First-principles data

* (010)-oriented SrAuGa2Sn surface (Imm2), film thickness 9.3 Å: mBEEF (remark: doubtful: it includes the strain energy of another functional's geometry) γ_surf 0.69 J m⁻²
* CaCoNi2Ga4 (R-3m), (11-20) surface, 10.0 Å film: r2SCAN γ_surf 1.31 J m⁻²
* (001)-oriented PbO2 surface (Pnma), film thickness 14.1 Å: SevenNet-0 (machine-learned potential) (remark: doubtful: the cells may differ in a second way, such as a distortion that only some of them made, so their differences needn't come from the stated change) γ_surf 0.74 J m⁻²
* HfZrPd4In2 (P-6m2), (11-20) surface, 11.2 Å film: r2SCAN γ_surf 1.53 J m⁻²
* Y4HfN5 (I4/m), (110) surface, 10.7 Å film: r2SCAN+SOC (remark: doubtful: it includes the strain energy of another functional's geometry) γ_surf 1.86 J m⁻²
* (010)-oriented double perovskite Ca2FeReO6 surface, film thickness 8.3 Å: LDA (remark: doubtful: it includes the strain energy of another functional's geometry) γ_surf 1.57 J m⁻²
* (100)-oriented LiFeN surface (Pmn2_1), film thickness 7.1 Å: LDA (remark: doubtful: it includes the strain energy of another functional's geometry) γ_surf 2.26 J m⁻²
* (100)-oriented HfNb2N surface (P4/nmm), film thickness 8.1 Å: PBEsol γ_surf 2.56 J m⁻²
* (001)-oriented Ta2Cr surface (I4/mmm), film thickness 19.3 Å: r2SCAN+rVV10 γ_surf 2.96 J m⁻²
* Ta4Ga2N (Pbam), (100) surface, 10.8 Å film: PET-MAD-S 1.6 (machine-learned potential) γ_surf 2.90 J m⁻²
* Rh2Si (Pnma), (100) surface, 10.7 Å film: r2SCAN γ_surf 2.34 J m⁻²
* (11-20)-oriented Ru2Co2NiAl5 surface (R-3m), film thickness 6.1 Å: HSE06 (remark: doubtful: it includes the strain energy of another functional's geometry) γ_surf 2.49 J m⁻²
* (010)-oriented Cu2GeS3 surface (Imm2), film thickness 22.1 Å: PET-OMat-S (machine-learned potential) γ_surf 0.28 J m⁻²
* Cu2InSn (Pmmn), (001) surface, 14.3 Å film: HSE06 (remark: doubtful: it includes the strain energy of another functional's geometry) γ_surf 0.83 J m⁻²
* (010)-oriented Ga2AlAs3 surface (Cc), film thickness 3.5 Å: PBEsol γ_surf 0.54 J m⁻²
* CaYAuSn (F-43m), (110) surface, 12.9 Å film: PBEsol γ_surf 0.77 J m⁻²
* YRuSi (P4/nmm), (100) surface, 14.6 Å film: r2SCAN γ_surf 1.80 J m⁻²
* (100)-oriented AgCuAl2Te4 surface (I-42m), film thickness 9.1 Å: HSE06 γ_surf 0.74 J m⁻²
* (010)-oriented GaAl3P2Sb2 surface (Cm), film thickness 4.1 Å: TM (remark: doubtful: it includes the strain energy of another functional's geometry) γ_surf 0.61 J m⁻²
* (001)-oriented AuAlS2 surface (C2/c), film thickness 8.8 Å: HSE06 γ_surf 0.29 J m⁻²
* (10-10)-oriented Al5Si surface (P-62m), film thickness 8.4 Å: HSE06 (remark: doubtful: it includes the strain energy of another functional's geometry) γ_surf 1.01 J m⁻²
* (100)-oriented MnAu2Ag surface (I-4m2), film thickness 6.0 Å: r2SCAN γ_surf 1.21 J m⁻²
* TaAu4 (I4/mmm), (110) surface, 6.2 Å film: PET-MAD-S 1.6 (machine-learned potential) γ_surf 1.44 J m⁻²
* (001)-oriented FeB-type ZrGe surface, film thickness 10.7 Å: HSE06 (remark: doubtful: it includes the strain energy of another functional's geometry) γ_surf 1.47 J m⁻²